Calculated properties

HSE06-D3(BJ)//r2SCAN+rVV10 predicts that a neutral Se atom on Ge's site in adatom-reconstructed clean Ge(111)-2×2 (lateral cell area of 1.66 nm²) (remark: r2SCAN+rVV10 missed its lab check; includes a rearrangement of the surface) has an E_seg (layer 6 → layer 1, site beneath an adatom), negative if favorable of -1.97 eV.